Computed values

| crystal | space group | system | functional | remark | result |
|---|---|---|---|---|---|
| cubic Si | Fd-3m | Ir_Si at the 90° Shockley partial, Burgers vector 1/6⟨112⟩, line along ⟨110⟩, glide plane (111), core structure: glide set, with the single-period reconstruction, one defect per 15.4 Å of line | r²SCAN | - | shortest interatomic distance to Ir at the core in charge state -1 2.28 Å; Löwdin charge on Ir at the dislocation core in charge state -1 0.16 e; distance of the lowest-energy site from the dislocation core centre, charge state -1 0.8 Å; excess Voronoi volume, in the undecorated dislocation core, of the lowest-energy site for defect charge -1 0.0 % |
| iridium interstitial in amorphous GeO2 | - | charge state -1, ground-state site in each structural model, averaged over models | r²SCAN | this method missed its lab check; a learned potential made the glass | nearest-neighbour distance from Ir 2.00 Å |
| iridium interstitial in amorphous LaAlO3 | - | charge state +1, ground-state site in each structural model, averaged over models | r²SCAN | this method missed its lab check; a learned potential made the glass | nearest-neighbour distance from Ir 2.02 Å |
| one additional Ir atom in an H-free amorphous SiOC network with 9% C | - | charge state -1, ground-state site in each structural model, averaged over models | r²SCAN | this method missed its lab check; the glass is a bond-switching model | nearest-neighbour distance from Ir 2.04 Å |